Compound	Symmetry	Case	Theory	Remark	Result
CdZn5O6	Cm	+1.6% uniaxial strain along [001]	PBEsol	-	strain-induced change in total energy 0.853 meV/atom; uniaxial tensile stress (negative in compression) 1.472 GPa
ordered AgTa0.5Nb0.5O3	R3, no. 146	(0001) in-plane biaxial strain of -3%	PET-MAD-S 1.6 (machine-learned potential)	-	strain-induced change in total energy 18.92 meV/atom; average in-plane stress (σxx + σyy)/2 (tensile > 0) -8.747 GPa
WMoSe4	-	sheet, +1.5% uniaxial strain in its plane, at right angles to a shortest lattice vector, other dimensions held	PBEsol	-	strain-induced change in total energy 2.476 meV/atom; σ2D (uniaxial, tensile positive) 1.764 N/m
orthorhombic NiGe	-	[001], [100] shear strain component = +4.5%	SevenNet-0 (machine-learned potential)	-	strain-induced change in total energy 4.830 meV/atom; tangential stress 2.526 GPa
Tl4PbTe3	I4/mcm, no. 140	(001) in-plane biaxial strain of +2.25%	PET-MAD-S 1.6 (machine-learned potential)	-	strain-induced change in total energy 5.261 meV/atom; average in-plane stress (σxx + σyy)/2 (tensile > 0) 1.087 GPa
ordered Si0.5Ge0.5	P-6m2, no. 187	(10-10) in-plane biaxial strain of -1%	PBEsol	-	strain-induced change in total energy 2.620 meV/atom; average in-plane stress (σxx + σyy)/2 (tensile > 0) -1.957 GPa
Ti6CN5	C2/m, no. 12	(001)-plane biaxial strain: +3%, cell clamped out of plane	GFN1-xTB (tight binding)	-	strain-induced change in total energy 29.41 meV/atom; average in-plane stress (σxx + σyy)/2 (tensile > 0) 14.21 GPa
rutile SnO2	-	under uniaxial strain of +1% in the [001] direction	LDA	-	strain-induced change in total energy 1.086 meV/atom; uniaxial tensile stress (negative in compression) 2.847 GPa
Zr2Mo2C3Si	P6_3mc, no. 186	under uniaxial strain of +0.75% in the [1-100] direction	PET-MAD-S 1.6 (machine-learned potential)	-	strain-induced change in total energy 0.575 meV/atom; uniaxial tensile stress (negative in compression) 1.869 GPa
SiO2	Fd-3m, no. 227	under uniaxial strain of +1.2% in the [001] direction	PBE	-	strain-induced change in total energy 0.608 meV/atom; uniaxial tensile stress (negative in compression) 0.930 GPa
ordered CdS0.6Se0.4	R3m, no. 160	(0001) in-plane biaxial strain of +2%	PET-OMAD-S+D3(BJ) (machine-learned potential)	-	strain-induced change in total energy 5.603 meV/atom; average in-plane stress (σxx + σyy)/2 (tensile > 0) 1.788 GPa
kochkarite (PbBi4Te7)	P-3m1	+1.5% biaxial strain in the (0001) plane, other dimensions held	PBE+D3(BJ)	-	strain-induced change in total energy 4.154 meV/atom; average in-plane stress (σxx + σyy)/2 (tensile > 0) 1.327 GPa
NiAl	R-3m, no. 166	(0001) in-plane biaxial strain of +3%	MEAM (force field)	-	strain-induced change in total energy 7.032 meV/atom; average in-plane stress (σxx + σyy)/2 (tensile > 0) 3.003 GPa
W2MoS3Se3	Cm, no. 8	(001) in-plane biaxial strain of +0.8%	PBE+D3(BJ)	-	strain-induced change in total energy 0.879 meV/atom; average in-plane stress (σxx + σyy)/2 (tensile > 0) 1.120 GPa
Ag2In2Sn	Cm, no. 8	(100)-plane biaxial strain: +2%, cell clamped out of plane	PBE	-	strain-induced change in total energy 6.293 meV/atom; average in-plane stress (σxx + σyy)/2 (tensile > 0) 2.026 GPa
Ta2Nb3TiC6	Pm, no. 6	uniaxial strain ∥ [010]: -3.6%, transverse dimensions constant	PET-OMat-S (machine-learned potential)	-	strain-induced change in total energy 24.67 meV/atom; uniaxial tensile stress (negative in compression) -20.58 GPa
WSSe	-	sheet, +1.2% biaxial strain in its plane	PET-OMAD-S (machine-learned potential)	-	strain-induced change in total energy 4.665 meV/atom; mean in-plane 2D stress (positive = tensile) 2.045 N/m
SrTiO3	P4mm, no. 99	(001) in-plane biaxial strain of -0.8%	rigid-ion Morse (force field)	doubtful	strain-induced change in total energy 1.259 meV/atom; average in-plane stress (σxx + σyy)/2 (tensile > 0) -2.139 GPa
CuPt-ordered Ga0.5Al0.5As	-	under uniaxial strain of -1.5% in the [0001] direction	SevenNet-l3i5 (machine-learned potential)	-	strain-induced change in total energy 1.572 meV/atom; uniaxial tensile stress (negative in compression) -1.409 GPa
orthorhombic Ni2Ge	-	[010], [001] shear strain component = +4.5%	PET-OMat-S (machine-learned potential)	-	strain-induced change in total energy 3.375 meV/atom; tangential stress 2.000 GPa
LiNbCl6	R-3, no. 148	under uniaxial strain of -0.8% in the [0001] direction	PET-OMat-S (machine-learned potential)	-	strain-induced change in total energy 0.123 meV/atom; uniaxial tensile stress (negative in compression) -0.201 GPa
W2MoGe3Si3	Cm, no. 8	(001)-plane biaxial strain: +1.5%, cell clamped out of plane	SevenNet-l3i5 (machine-learned potential)	-	strain-induced change in total energy 8.795 meV/atom; average in-plane stress (σxx + σyy)/2 (tensile > 0) 6.153 GPa
Ti4CN	I-4m2	+0.5% biaxial strain in the (001) plane	GFN1-xTB (tight binding)	-	strain-induced change in total energy 0.624 meV/atom; average in-plane stress (σxx + σyy)/2 (tensile > 0) 1.402 GPa
ordered Y3Sc0.5Ga0.5N4	C2/m, no. 12	under uniaxial strain of +1.5% in the [010] direction	PET-OMat-S+D3(BJ) (machine-learned potential)	-	strain-induced change in total energy 2.466 meV/atom; uniaxial tensile stress (negative in compression) 3.840 GPa
Rb2Sn2O3	R-3m	+0.5% biaxial strain in the (0001) plane	PBE	-	strain-induced change in total energy 0.241 meV/atom; average in-plane stress (σxx + σyy)/2 (tensile > 0) 0.452 GPa
SiWO5	Pm, no. 6	(001) in-plane biaxial strain of +0.5%	MACE-MPA-0 (machine-learned potential)	-	strain-induced change in total energy 0.181 meV/atom; average in-plane stress (σxx + σyy)/2 (tensile > 0) 0.413 GPa
ordered Ga0.4Al0.6P0.2Sb0.8	R3m, no. 160	(0001) in-plane biaxial strain of -1%	PBEsol	-	strain-induced change in total energy 2.341 meV/atom; average in-plane stress (σxx + σyy)/2 (tensile > 0) -1.317 GPa
La3Ni4Si4	Immm, no. 71	(001) in-plane biaxial strain of +0.5%	PET-MAD-S 1.6 (machine-learned potential)	-	strain-induced change in total energy 0.406 meV/atom; average in-plane stress (σxx + σyy)/2 (tensile > 0) 0.692 GPa
PbSiCl6	C2, no. 5	under uniaxial strain of +1.2% in the [100] direction	MACE-MPA-0+D3(BJ) (machine-learned potential)	-	strain-induced change in total energy 0.133 meV/atom; uniaxial tensile stress (negative in compression) 0.119 GPa
ZrSi2O6	C222, no. 21	(100) in-plane biaxial strain of -1.5%	PBEsol	-	strain-induced change in total energy 3.669 meV/atom; average in-plane stress (σxx + σyy)/2 (tensile > 0) -2.082 GPa
6H-SiC	-	(11-20) in-plane biaxial strain of +1.2%	PET-OMat-S (machine-learned potential)	-	strain-induced change in total energy 4.833 meV/atom; average in-plane stress (σxx + σyy)/2 (tensile > 0) 6.083 GPa
ordered Ga0.75Al0.25As0.75Sb0.25	Cm, no. 8	under uniaxial strain of +0.8% in the [001] direction	GFN1-xTB (tight binding)	-	strain-induced change in total energy 0.345 meV/atom; uniaxial tensile stress (negative in compression) 0.587 GPa